Formula	Symmetry	Theory	Result	experiment
Cs2Tl2Pb	#15	DFT (r2SCAN)	volumetric mass density 6.39 g/cm³; formation energy ΔEcp relative to the most competing phases 31 meV/atom; atomisation energy per atom 1.91 eV/atom; DOS at EF 0.24 per eV per atom	-
ThZr2Ge2N	#59	DFT (r2SCAN)	volumetric mass density 8.70 g/cm³; formation energy ΔEcp relative to the most competing phases 107 meV/atom; atomisation energy per atom 6.12 eV/atom; DOS at EF 0.31 per eV per atom	-
Pt6AlSi2	P-62m	DFT (r2SCAN)	volumetric mass density 15.66 g/cm³; formation energy ΔEcp relative to the most competing phases 145 meV/atom; atomisation energy per atom 5.91 eV/atom; DOS at EF 0.31 per eV per atom	-
Y2Th3N6	#12	DFT (r2SCAN)	volumetric mass density 8.10 g/cm³; atomisation energy per atom 6.66 eV/atom	-
Zr11N12	#164	DFT (r2SCAN)	volumetric mass density 6.94 g/cm³; formation energy ΔEcp relative to the most competing phases 58 meV/atom; atomisation energy per atom 7.07 eV/atom; DOS at EF 0.26 per eV per atom	-
NiSeO3	#62	r2SCAN+U+rVV10	volumetric mass density 5.67 g/cm³; formation energy ΔEcp relative to the most competing phases -41 meV/atom	-
CsCuHfTeS2	#63	r2SCAN+rVV10	volumetric mass density 5.76 g/cm³; formation energy ΔEcp relative to the most competing phases 46 meV/atom; atomisation energy per atom 4.64 eV/atom	-
Mg2ZnTe3	#58	r2SCAN+rVV10	volumetric mass density 4.30 g/cm³; formation energy ΔEcp relative to the most competing phases 32 meV/atom; atomisation energy per atom 2.97 eV/atom	-
ScZrFe2RuAl	#36	DFT (r2SCAN)	volumetric mass density 6.64 g/cm³; formation energy ΔEcp relative to the most competing phases 42 meV/atom; atomisation energy per atom 5.25 eV/atom; DOS at EF 0.53 per eV per atom	-
BeAlPTe	#160	DFT (r2SCAN)	volumetric mass density 3.74 g/cm³; formation energy ΔEcp relative to the most competing phases 21 meV/atom; atomisation energy per atom 3.85 eV/atom	-
MnCrHfO7	#147	r2SCAN+U+rVV10	volumetric mass density 5.40 g/cm³	-
TiV9O10	#15	r2SCAN+U	volumetric mass density 5.43 g/cm³; formation energy ΔEcp relative to the most competing phases 63 meV/atom	-
Fe2Pd7	#69	DFT (r2SCAN)	volumetric mass density 10.90 g/cm³; formation energy ΔEcp relative to the most competing phases -7 meV/atom; atomisation energy per atom 4.38 eV/atom; DOS at EF 0.51 per eV per atom	-
Zn11Mn6Fe6O32	#166	r2SCAN+U	volumetric mass density 5.43 g/cm³; formation energy ΔEcp relative to the most competing phases 28 meV/atom	-
Rh3Al	#139	DFT (r2SCAN)	volumetric mass density 10.20 g/cm³; formation energy ΔEcp relative to the most competing phases 67 meV/atom; atomisation energy per atom 5.49 eV/atom; DOS at EF 0.66 per eV per atom	Rh3Al (phase not stated): density 10.089 g/cm³ (X-ray)
Lu4Hf3Se12	#12	r2SCAN+D4	volumetric mass density 7.24 g/cm³; formation energy ΔEcp relative to the most competing phases 49 meV/atom	-
SrAgCuSiTe4	#82	DFT (r2SCAN)	volumetric mass density 5.50 g/cm³; formation energy ΔEcp relative to the most competing phases 62 meV/atom; atomisation energy per atom 3.33 eV/atom	-
TaSe5	#63	r2SCAN+D4	volumetric mass density 6.34 g/cm³; formation energy ΔEcp relative to the most competing phases 71 meV/atom; DOS at EF 0.24 per eV per atom	-
Hf3GeSi5	#63	DFT (PBEsol)	volumetric mass density 8.57 g/cm³; formation energy ΔEcp relative to the most competing phases 3 meV/atom; DOS at EF 0.23 per eV per atom	-
Ni17O16	#160	DFT (r2SCAN)	volumetric mass density 6.79 g/cm³; formation energy ΔEcp relative to the most competing phases 177 meV/atom; atomisation energy per atom 4.73 eV/atom	-
Sr2PtZn	#194	r2SCAN+rVV10	volumetric mass density 5.57 g/cm³; formation energy ΔEcp relative to the most competing phases -19 meV/atom; atomisation energy per atom 3.53 eV/atom; DOS at EF 0.54 per eV per atom	-
ScZr3C3Br2	#11	DFT (r2SCAN)	volumetric mass density 5.56 g/cm³; formation energy ΔEcp relative to the most competing phases -1 meV/atom; atomisation energy per atom 6.46 eV/atom; DOS at EF 0.11 per eV per atom	-
Lu2BeS4	#62	DFT (r2SCAN)	volumetric mass density 5.39 g/cm³; formation energy ΔEcp relative to the most competing phases 25 meV/atom; atomisation energy per atom 5.45 eV/atom	-
NaCa6GdF16	#8	DFT (r2SCAN)	volumetric mass density 4.02 g/cm³; formation energy ΔEcp relative to the most competing phases 37 meV/atom	-